crystal, space group, case, functional, remark, result
NiPS3, "C2/m, no. 12", "neutral S vacancy (site 2 of 2), 30-atom cell", rVV10, -, largest host-atom relaxation distance 0.330 Å
Ti3SnS8, -, "Sc atom occupying a Ti lattice site in a sheet, 1 in 9", r²SCAN, -, vacuum work function 6.67 eV
osbornite (TiN), -, "(110)-oriented surface, 8.9 Å film", WC, -, DOS near EF (about ±0.2 eV) 0.383 states/eV per atom
Bi2Te3, R-3m, "sheet, 2 layers", PET-OMat-S+D3(BJ) (machine-learned potential), -, cleavage energy 0.42 J/m^2
HfTiSi2, P21/m, "(010) surface, 5.5 Å film", GGA-PBEsol, -, DOS near EF (about ±0.2 eV) 0.524 states/eV per atom
GeSi11, "P-4m2, no. 115", "B atom occupying a Si lattice site (site 4 of 6), 9.09% B", r²SCAN, -, calculated widest gap in the density of states around EF 0.248 eV; calculated HOMO-LUMO gap 0.000 eV
Li3YBi2, "P-3m1, no. 164", "(10-10)-oriented surface, 8.1 Å film", GGA-PBE, -, IP 3.56 eV
SnGeSiN4, "Pm, no. 6", "neutral Ge on the Sn site (site 1 of 2), 28-atom cell, from the pure elements", GGA-PBE, doubtful: it includes the strain energy of another functional's geometry, formation energy E_f -1.46 eV